cubic YbF2: theory against experiment

Formation energy: measured: -1184 kJ/mol, or -4.09 eV/atom (formation enthalpy, 298 K) | calculated: DFT (PBE) -3.651 eV/atom; r2SCAN meta-GGA -4.026 eV/atom; r2SCAN+rVV10 -4.074 eV/atom
Density: measured: 7.985 g/cm³ (293 K) | calculated: r2SCAN meta-GGA 8.22 g/cm³; DFT (PBE) 7.79 g/cm³; r2SCAN+rVV10 8.35 g/cm³